GFN1-xTB (tight binding) run on orthorhombic ordered GaP0.5As0.5 (space group Cmm2, no. 35) finished: volume = 23.2 Å³/atom
GFN1-xTB (tight binding) run on zinc-blende Sn0.5Ge0.5 finished: volume = 28.3 Å³/atom
PBEsol run on tetragonal C4 Cd1 N4 S4 Zn1 (space group I-4, no. 82), ε_biax = -1.2% in the (001) plane finished: calculated band gap = 3.58 eV
PBEsol run on monoclinic ordered Sc0.6In0.4N (space group C2/m, no. 12) finished: formation energy = -1.16 eV/atom
PBE run on orthorhombic Li1 Na3 S4 Zn2 (space group Imm2, no. 44), +1.6% [100] uniaxial strain finished: calculated smallest direct gap = 1.622 eV
r2SCAN run on C40 VSi2, uniaxial [11-20] strain of -2.4%, laterally clamped finished: mean distance to the nearest neighbour = 2.463 Å, shortest distance from Si to its first shell of neighbours = 2.455 Å, longest distance from Si to its first shell of neighbours = 2.654 Å
PBEsol run on monoclinic O4 Rb2 W1 (space group C2/m, no. 12), +2.25% biaxial strain in (001), no Poisson relaxation finished: calculated smallest direct gap = 4.617 eV
PBEsol run on hexagonal As1 Bi1 Hf3 P1 Ru3 (space group P-6, no. 174), external pressure of 10 GPa finished: change in volume = -4.707 %
rSCAN run on orthorhombic Fe1 Mn1 Ni1 Pt1 (space group Pmmm, no. 47) finished: net magnetic moment = 2.02 μB/atom
PBE run on η-Fe5Si3, ε_biax = -2% in the (0001) plane finished: lattice constant a = 6.569 Å, lattice constant c = 4.734 Å, density = 6.823 g/cm³, mean distance to the nearest neighbour = 2.289 Å, shortest distance from Fe to its first shell of neighbours = 2.274 Å, longest distance from Fe to its first shell of neighbours = 2.832 Å; vs lab value: unstrained Fe5Si3 (Mn5Si3 type, P63/mcm): a = 6.755, c = 4.717 Å; unstrained Fe5Si3 (P63/mcm): density = 6.474 g/cm³ (X-ray)
r2SCAN run on cubic C3 Ge1 Si4 (space group P-43m, no. 215), +2% [111] uniaxial strain (remark: doubtful) finished: density of states within about 0.2 eV of the Fermi level = 0.082 states/eV per atom
PBE run on Ba1 Bi2 Te4, two-dimensional crystal finished: calculated smallest direct gap = 1.255 eV
PBEsol+D3(BJ) run on tetragonal ordered AuI0.5Br0.5 (space group I41md, no. 109) finished: mean electron effective mass = 0.50 m_e
PBEsol run on orthorhombic S1 Se6 Zn7 (space group Imm2, no. 44), uniaxial [100] strain of +2.4%, laterally clamped finished: energy relative to the unstrained cell = 3.938 meV/atom, uniaxial stress, positive in tension = 2.581 GPa
r2SCAN run on Mg2ScPO2 (space group I4/mmm), at 16 GPa finished: calculated band gap = 0.00 eV
PBEsol run on rhombohedral Ag1 Ca4 Cd1 Li2 (space group R-3m, no. 166) finished: volume = 26.9 Å³/atom
optB88-vdW run on rhombohedral Al1 Cu1 Ir1 Ni1 (space group R3m, no. 160) finished: density of states within about 0.2 eV of the Fermi level = 0.754 states/eV per atom
r2SCAN run on high quartz (SiO2), +1% [0001] uniaxial strain finished: energy relative to the unstrained cell = 0.435 meV/atom, uniaxial stress, positive in tension = 1.080 GPa
PET-OMat-S (machine-learned potential) run on trigonal Se4 Sn1 V1 (space group P-3m1, no. 164) (remark: doubtful: it includes the strain energy of another functional's geometry) finished: formation energy = -0.41 eV/atom
PBEsol run on zinc-blende GaSb (space group F-43m) finished: lattice constant a = 6.111 Å, density = 5.572 g/cm³, mean distance to the nearest neighbour = 2.646 Å, shortest distance from Ga to its first shell of neighbours = 2.646 Å, longest distance from Ga to its first shell of neighbours = 2.646 Å; vs lab value: a = 6.1 Å (zincblende, 298 K), density = 5.613 g/cm³ (300 K)
MACE-MPA-0 (machine-learned potential) run on hcp Mg finished: lowest optical phonon at the zone centre (negative if imaginary) = 119.8 cm⁻¹
LDA run on cubic ordered Sc0.25Al0.75N (space group Pm-3m, no. 221) finished: mean electronic relative permittivity = 6.622
GW (G0W0 from LDA) run on h-BN (space group P63/mmc, no. 194) finished: calculated band gap = 4.99 eV; vs lab value: band gap = 6.4 eV (hexagonal, approximate)
PBEsol run on orthorhombic Cl1 Cu1 In1 P1 (space group I212121, no. 24), ε_biax = -1% in the (001) plane finished: volume = 22.5 Å³/atom
r2SCAN run on monoclinic ordered CdSe0.25Te0.75 (space group Cm, no. 8), ε_biax = +2.4% in the (100) plane (remark: doubtful) finished: energy relative to the unstrained cell = 8.076 meV/atom
HSE06@PBE run on 3C-SiC finished: calculated band gap = 2.30 eV; vs lab value: band gap = 2.3 eV (3C, indirect)
PW91 run on orthorhombic Fe2 Pd1 Pt1 (space group Pmm2, no. 25), constrained to the Fe2PtNi lattice finished: net magnetic moment = 1.52 μB/atom
RPBE run on monoclinic Al2 Ga4 P5 Sb1 (space group Cm, no. 8) finished: calculated smallest direct gap = 0.772 eV
GLLB-SC run on Se2 Zr1, two-dimensional crystal, -1.2% uniaxial strain along the shortest lattice vector finished: calculated band gap = 0.93 eV
PBE run on rhombohedral ordered PbS0.5Se0.5 (space group R-3m, no. 166), ε_biax = +4.5% in the (0001) plane finished: energy relative to the unstrained cell = 24.64 meV/atom, mean in-plane stress, positive in tension = 2.995 GPa
PBE run on rhombohedral Mn2 Ni1 O6 Sn1 (space group R3, no. 146) (remark: not the ground state; doubtful) finished: net magnetic moment = 0.96 μB/atom
PET-MAD-S 1.6+D3(BJ) (machine-learned potential) run on 1T-HfSe2 finished: lowest optical phonon at the zone centre (negative if imaginary) = 111.9 cm⁻¹